First-principles data

Q: What does r2SCAN give for tetragonal VRhPd (I4mm)?
A: The V 3d partial density of states at the Fermi level per eV per V atom is 1.10, the Rh 4d partial density of states at the Fermi level per eV per Rh atom is 0.51 and the Pd 4d partial density of states at the Fermi level per eV per Pd atom is 0.28.

Q: What does r2SCAN give for trigonal IrPd2Sb6 (P-31m)?
A: The Ir 5d partial density of states at the Fermi level per eV per Ir atom is 0.30, the Pd 4d partial density of states at the Fermi level per eV per Pd atom is 0.12, the Sb 5s partial density of states at the Fermi level per eV per Sb atom is 0.030 and the Sb 5p partial density of states at the Fermi level per eV per Sb atom is 0.44.

Q: What does r2SCAN+U+rVV10 give for trigonal Cs3NaMn2Cl9 (P-3m1)?
A: The Mn 3d partial density of states at the Fermi level per eV per Mn atom is 0.38 and the Cl 3p partial density of states at the Fermi level per eV per Cl atom is 0.17.

Q: What does r2SCAN give for tetragonal Sc4Pt3In (P4/mmm)?
A: The Sc 3d partial density of states at the Fermi level per eV per Sc atom is 0.52, the Pt 5d partial density of states at the Fermi level per eV per Pt atom is 0.27, the In 5s partial density of states at the Fermi level per eV per In atom is 0.042 and the In 5p partial density of states at the Fermi level per eV per In atom is 0.37.

Q: What does r2SCAN give for monoclinic Ba7Sr4Ca (C2/m)?
A: The Ba 5d partial density of states at the Fermi level per eV per Ba atom is 0.91, the Sr 4d partial density of states at the Fermi level per eV per Sr atom is 0.59 and the Ca 3d partial density of states at the Fermi level per eV per Ca atom is 0.34.

Task: estimate the r2SCAN result for Ca3Au2Al4 (C2/m).
Answer: Ca 3d partial density of states at the Fermi level per eV per Ca atom 0.43, Au 5d partial density of states at the Fermi level per eV per Au atom 0.086 and Al 3p partial density of states at the Fermi level per eV per Al atom 0.58

Task: estimate the r2SCAN+rVV10 result for orthorhombic CsNiPu2Se4 (Cmcm).
Answer: Ni 3d partial density of states at the Fermi level per eV per Ni atom 1.31, Pu 6d partial density of states at the Fermi level per eV per Pu atom 0.081, Pu 5f partial density of states at the Fermi level per eV per Pu atom 0.44 and Se 4p partial density of states at the Fermi level per eV per Se atom 0.055

Q: What does r2SCAN give for monoclinic V7P4 (C2/m)?
A: The V 3d partial density of states at the Fermi level per eV per V atom is 1.04 and the P 3p partial density of states at the Fermi level per eV per P atom is 0.067.

Q: What does r2SCAN give for tetragonal Ba8Ag5Au (I-4)?
A: The Ba 5d partial density of states at the Fermi level per eV per Ba atom is 1.23, the Ag 4d partial density of states at the Fermi level per eV per Ag atom is 0.038 and the Au 5d partial density of states at the Fermi level per eV per Au atom is 0.049.

Q: What does r2SCAN give for orthorhombic Y3Mg2RhIr2Zn (Amm2)?
A: The Y 4d partial density of states at the Fermi level per eV per Y atom is 0.62, the Rh 4d partial density of states at the Fermi level per eV per Rh atom is 0.25, the Ir 5d partial density of states at the Fermi level per eV per Ir atom is 0.32 and the Zn 3d partial density of states at the Fermi level per eV per Zn atom is 0.009.

Q: What does r2SCAN give for rhombohedral YHf4S8 (R-3m)?
A: The Y 4d partial density of states at the Fermi level per eV per Y atom is 0.37, the Hf 5d partial density of states at the Fermi level per eV per Hf atom is 0.61 and the S 3p partial density of states at the Fermi level per eV per S atom is 0.081.

Q: What does r2SCAN give for orthorhombic HfRu6Al5 (Immm)?
A: The Hf 5d partial density of states at the Fermi level per eV per Hf atom is 0.19, the Ru 4d partial density of states at the Fermi level per eV per Ru atom is 1.30 and the Al 3p partial density of states at the Fermi level per eV per Al atom is 0.17.

Task: estimate the r2SCAN result for tetragonal MgZr2Ir9 (P4/mmm).
Answer: Zr 4d partial density of states at the Fermi level per eV per Zr atom 0.42 and Ir 5d partial density of states at the Fermi level per eV per Ir atom 0.83

Task: estimate the r2SCAN result for tetragonal Sr2Pd4PtSb3 (P-4m2).
Answer: Sr 4d partial density of states at the Fermi level per eV per Sr atom 0.35, Pd 4d partial density of states at the Fermi level per eV per Pd atom 0.37, Pt 5d partial density of states at the Fermi level per eV per Pt atom 0.63, Sb 5s partial density of states at the Fermi level per eV per Sb atom 0.044 and Sb 5p partial density of states at the Fermi level per eV per Sb atom 0.61

Task: estimate the r2SCAN result for Mg2Au4Zn3 (C2/m).
Answer: Au 5d partial density of states at the Fermi level per eV per Au atom 0.053 and Zn 3d partial density of states at the Fermi level per eV per Zn atom 0.004

Q: What does r2SCAN+rVV10 give for monoclinic Ca5Au2Sb5 (C2/m)?
A: The Ca 3d partial density of states at the Fermi level per eV per Ca atom is 0.21, the Au 5d partial density of states at the Fermi level per eV per Au atom is 0.062, the Sb 5s partial density of states at the Fermi level per eV per Sb atom is 0.008 and the Sb 5p partial density of states at the Fermi level per eV per Sb atom is 0.43.

Task: estimate the r2SCAN result for rhombohedral Nb2InC (R3m).
Answer: Nb 4d partial density of states at the Fermi level per eV per Nb atom 0.79, In 5s partial density of states at the Fermi level per eV per In atom 0.008, In 5p partial density of states at the Fermi level per eV per In atom 0.11 and C 2p partial density of states at the Fermi level per eV per C atom 0.057

Task: estimate the r2SCAN result for tetragonal CuAl3 (P42/n).
Answer: Cu 3d partial density of states at the Fermi level per eV per Cu atom 0.075 and Al 3p partial density of states at the Fermi level per eV per Al atom 0.24

Q: What does r2SCAN give for Y8C3Te2 (P-1)?
A: The Y 4d partial density of states at the Fermi level per eV per Y atom is 0.69, the C 2p partial density of states at the Fermi level per eV per C atom is 0.082, the Te 5s partial density of states at the Fermi level per eV per Te atom is 0.007 and the Te 5p partial density of states at the Fermi level per eV per Te atom is 0.061.

Task: estimate the r2SCAN result for tetragonal TaW4 (I4/m).
Answer: Ta 5d partial density of states at the Fermi level per eV per Ta atom 0.28 and W 5d partial density of states at the Fermi level per eV per W atom 0.27

Task: estimate the r2SCAN result for Au3InGaSn (P21/m).
Answer: Au 5d partial density of states at the Fermi level per eV per Au atom 0.071, In 5s partial density of states at the Fermi level per eV per In atom 0.093, In 5p partial density of states at the Fermi level per eV per In atom 0.36, Ga 4s partial density of states at the Fermi level per eV per Ga atom 0.11, Ga 4p partial density of states at the Fermi level per eV per Ga atom 0.28 and Sn 5s partial density of states at the Fermi level per eV per Sn atom 0.081

Q: What does r2SCAN give for cubic Eu3Ni6Si2 (Im-3m)?
A: The Eu 5d partial density of states at the Fermi level per eV per Eu atom is 0.35, the Eu 4f partial density of states at the Fermi level per eV per Eu atom is 0.76, the Ni 3d partial density of states at the Fermi level per eV per Ni atom is 0.34 and the Si 3p partial density of states at the Fermi level per eV per Si atom is 0.45.

Q: What does r2SCAN give for orthorhombic Zr3Co (Pnma)?
A: The Zr 4d partial density of states at the Fermi level per eV per Zr atom is 1.12 and the Co 3d partial density of states at the Fermi level per eV per Co atom is 0.67.

Task: estimate the r2SCAN result for hexagonal NbVP (P-62m).
Answer: Nb 4d partial density of states at the Fermi level per eV per Nb atom 0.29, V 3d partial density of states at the Fermi level per eV per V atom 0.73 and P 3p partial density of states at the Fermi level per eV per P atom 0.058